{"formula": "Si(111) with a monolayer of F in on-top sites (one per top-layer Si)", "case": "recoil ejection of F from the surface, momentum imparted along the outward normal to the topmost atom, F, held to the surface by 1 F-Si bond, 1.15 nm² surface cell at 0 K", "xc": "DFT (r2SCAN)", "remark": "this method missed its lab check on differences between elements' cohesive energies", "frozen-atom removal energy (to take neutral F far away with every atom frozen) [eV]": 5.72}